* H₄MgRb₂ in No. 139, wavelength: 248, thickness: 2000, diameter: 50, bias: 3, gap: HSE06, bands: semilocal, shift: 0.27: HSE06, with r2SCAN's spin-orbit correction and a shift set by hand (remark: with an input set by hand) calculated band gap energy E_g of the photodiode material 4.55 eV